1. AlGeO3 (P-31m), temperature: 300, mass of: Ge, mass: 209.0: Boltzmann equation in the hybrid HSE06, with Ge's mass set to 209 ⟨κl⟩ (300 K, BTE, HSE06, one element assigned a different mass) 34.11 W/m-K, largest principal value of the HSE06 BTE lattice thermal conductivity tensor at 300 K after mass substitution on one element 38.13 W/m-K, lattice thermal conductivity along the least conductive direction at 300 K (BTE, HSE06, atomic mass of one element changed) 26.08 W/m-K, lattice thermal conductivity anisotropy ratio κ_max/κ_min at 300 K (BTE, HSE06, one element's mass changed) 1.46, average κL without isotope scattering at 300 K (HSE06 BTE, one element's mass modified) 36.97 W/m-K, mean frequency-normalised phonon broadening at 300 K from HSE06 Boltzmann transport with one element's atomic mass artificially changed 0.70 %
2. LaNi5Ge2 (lanthanum nickel germanide) (Immm), (121) slab, non-spin-polarized: DFT (r2SCAN) workfunction 3.98 eV
3. Sc5SbTe5 (Cm): DFT (r2SCAN) volumetric mass density 5.42 g/cm³, formation energy ΔEcp relative to the most competing phases 34 meV atom⁻¹, E_coh 4.45 eV per atom, total density of states (TDOS) at EF 0.47 per eV per atom
4. In2S3 (I41md): r2SCAN+rVV10 maximum electromechanical coupling coefficient k_t² 1.5 %, maximum longitudinal piezoelectric strain coefficient 5.82 pC/N, highest longitudinal piezoelectric stress constant 0.19 C/m2, max. clamped-film piezoelectric constant e31,f 0.24 C/m2, maximum longitudinal piezoelectric voltage coefficient 95.4 mV m/N, highest thin-film figure of merit for energy harvesting (e31,f²/ε) 1.0 GPa